LAK on r²SCAN geometries predicts that an O atom (bonded to 2 In and 1 Zn; 3.04 Å from the defect) at an O vacancy (charge +2; the missing O was bonded to 3 In and 1 Zn; nearest metals In at 2.2 Å, In at 2.4 Å, In at 2.8 Å, In at 3.3 Å and Zn at 3.5 Å) in low-density amorphous InGaZnO4 (5.53 g/cm³) (remark: such values missed their lab check; a learned potential made the glass; includes a lasting rearrangement of the glass) has a C_Q(¹⁷O) of 4.15 MHz.